First-principles data

compound, system, method, remark, "sum of the infrared intensities of their stretching vibrations after the step, for light polarized along the surface normal [km/mol]"
α-cristobalite SiO2(101) with 4.9 single silanols per nm², "those unreacted O-H bonds that were held in place (2 per cell) around the step Y-O-H* + HfCl4 → Y-O-HfCl3* + HCl (earlier: YCp3 binds at O-H and loses Cp as CpH, then H2O replaces the grafted group's Cp with OH, releasing CpH (twice)), 1.6 nm² cell", finite-field PBEsol, "not checked against measurements; another conformer than in r2SCAN+rVV10; one OH had gained or lost an atom beforehand, which the equation doesn't show; the product may have lower forms; each bond is taken as a local mode", 10